First-principles data

inverse Heusler Fe2CoAl, (110) surface plane, 6.0 Å thick film by EAM (force field) → surface formation energy 1.59 J/m^2
Sn5HgSe6 (C2/m, #12), (010) surface plane, 18.8 Å thick film by HSEsol (remark: doubtful: this k-mesh is coarse for a metal) → work function φ 4.55 eV
L12 TiAl3 (Pm-3m, #221), Ir-for-Ti substitution, x_Ir = 25% by PBEsol → electronic density of states near the Fermi level (within about 0.4 eV) 0.463 states/eV per atom
Ag2HgSiSSe3 (Cm, #8), Br-for-S substitution, substituted fraction x = 1/4 by r2SCAN → substitution energy 0.51 eV